DFT results

Within harmonic transition-state theory on rev-vdW-DF2, decomposition of C₂H₂* to CHC* + H* on Ru/Si-terminated RuSi(110) in the CsCl structure type, preloaded with 14.4 Si/nm² (0.97 nm² of surface per periodic cell) (remark: this method missed its lab check on clean surfaces' barriers; the barrier may be too high, as the path starts above the reactants' lowest state; the surface itself rearranges; the barrier may be too low, as DFT didn't follow the whole path) is found to have a log10 of the reaction probability per collision from the gas (300 °C) of 0.0.